Computed values

perovskite NaWO3 / r2SCAN, from the Fermi surface / mean intraband plasma frequency 5.42 eV
Zr5Sn3 (space group P63/mcm) / r2SCAN+rVV10, from the Fermi surface / mean intraband plasma frequency 2.48 eV